DFT results

formula  system  functional  remark  thermochemical reaction threshold ΔE(0 K) [eV]
gas-phase dissociative ionization e⁻ + AlCl(NMe2) → Al(NMe2) + Cl⁺ + 2 e⁻  -  ωB97M-V//ωB97X-D3(BJ)  not checked against measurements  16.18
gas-phase dissociative electron attachment e⁻ + WOCl4(PMe3) → WCl4(PMe3) + O⁻  -  ωB97M-V//ωB97X-D3(BJ)  not checked against measurements  3.78
electron-impact fragmentation of TaCl2(OH) gas into the positive ion TaCl2⁺ and the negative ion OH⁻  -  PBE0-D3(BJ)//ωB97X-D3(BJ)  not checked against measurements; a ground state's spin is unsure  11.43
gas-phase DEA reaction PbOCl2 + e⁻ → PbOCl + Cl⁻  -  r²SCAN-D4//ωB97X-D3(BJ)  not checked against measurements  -1.89
gas-phase dissociative ionization e⁻ + WCpH2 → WCpH + H⁺ + 2 e⁻  -  CCSD(T)//ωB97X-D3(BJ)  not checked against measurements; a ground state's spin is unsure  16.56
the gas-phase ion-pair formation e⁻ + IrCl(CO)3 → Ir(CO)3⁺ + Cl⁻ + e⁻  -  ωB97M-V//ωB97X-D3(BJ)  not checked against measurements  7.99
gas-phase dissociative electron attachment e⁻ + Me-amd → CH3NC(CH3)NCH2⁻ + H  parent molecule: the neutral radical of the N,N'-dimethylacetamidinato ligand  B2GP-PLYP-D3(BJ)//ωB97X-D3(BJ)  not checked against measurements  1.47
the gas-phase dissociative ionization e⁻ + CO(OH)2 → HOCO⁺ + OH + 2 e⁻  parent molecule: carbonic acid  CCSD(T)//ωB97X-D3(BJ)  -  12.78
the gas-phase dissociative ionization e⁻ + SiMe2(OSiMe3) → SiMe2 + OSiMe3⁺ (rearranged) + 2 e⁻  -  CCSD(T)//ωB97X-D3(BJ)  not checked against measurements  10.62
gas-phase dissociative ionization e⁻ + ZrF4(NMe3) → ZrF3(NMe3) + F⁺ + 2 e⁻  -  r²SCAN-D4//ωB97X-D3(BJ)  not checked against measurements  24.27
gas-phase dissociative electron attachment e⁻ + SnMe(SiH3) → SnMe + SiH3⁻  -  CCSD(T)//ωB97X-D3(BJ)  not checked against measurements  0.80
electron-induced dipolar dissociation of gaseous Ti(O)H into H⁻ and TiO⁺  -  PBE0-D3(BJ)//ωB97X-D3(BJ)  not checked against measurements  8.76
the gas-phase dissociative electron attachment e⁻ + PMe2(iPr) → PMe2⁻ + iPr  -  B2GP-PLYP-D3(BJ)//ωB97X-D3(BJ)  not checked against measurements  2.32
gas-phase dissociative electron attachment e⁻ + Ru(Me-amd)(CO) → Ru(Me-amd)⁻ + CO  Me-amd: N,N'-dimethylacetamidinato  B2GP-PLYP-D3(BJ)//ωB97X-D3(BJ)  not checked against measurements  2.29
gas-phase ion-pair formation e⁻ + VO(OiPr) → VO⁻ + OiPr⁺ (rearranged) + e⁻  -  B2GP-PLYP-D3(BJ)//ωB97X-D3(BJ)  not checked against measurements; spin-contaminated  8.71
the gas-phase dissociative electron attachment e⁻ + PMe → P + CH3⁻  -  CCSD(T)//ωB97X-D3(BJ)  not checked against measurements  2.56
gas-phase dissociative ionization e⁻ + MgH(OEt) → MgH⁺ + OEt + 2 e⁻  -  CCSD(T)//ωB97X-D3(BJ)  not checked against measurements; a structure keeps a stray imaginary mode  11.19
gas-phase dissociative ionization e⁻ + MgH(NEtMe) → MgH + NEtMe⁺ (rearranged) + 2 e⁻  -  CCSD(T)//ωB97X-D3(BJ)  not checked against measurements  8.31
electron-induced dipolar dissociation of gaseous SiHFBrI into Br⁻ and SiHFI⁺  -  B2GP-PLYP-D3(BJ)//ωB97X-D3(BJ)  not checked against measurements  8.39
Br⁺ fragment ion production via e⁻ + SiHBr2I → SiHBrI + Br⁺ + 2e⁻ in the gas phase  -  B2GP-PLYP-D3(BJ)//ωB97X-D3(BJ)  not checked against measurements  15.43
gas-phase dissociative electron attachment e⁻ + Rh(MeCp)(C2H4) → Rh(C2H4)⁻ + MeCp  -  B2GP-PLYP-D3(BJ)//ωB97X-D3(BJ)  not checked against measurements  3.26
gas-phase dissociative ionization e⁻ + Mo(NtBu)Br2 → MoBr2 + NtBu⁺ (rearranged) + 2 e⁻  -  r²SCAN-D4//ωB97X-D3(BJ)  not checked against measurements  10.76
the gas-phase dissociative electron attachment e⁻ + HfCl4(SMe2) → HfCl3(SMe2)⁻ + Cl  -  B2GP-PLYP-D3(BJ)//ωB97X-D3(BJ)  not checked against measurements; a ground state's spin is unsure  4.43
reaction SiF(NH2)2(g) + e⁻ → SiF(NH2)(g) + NH2⁻(g)  -  PBE0-D3(BJ)//ωB97X-D3(BJ)  not checked against measurements  2.04